Calculated properties

At the HSE06 level, a Sc_{Hf} center in 1T-hafnium(IV) sulfide shows a distance between Sc and its nearest neighbor S in the -1 charge state of 2.56 Å and a Δr(Sc) from the lattice site, q = -1 of 0.00 Å.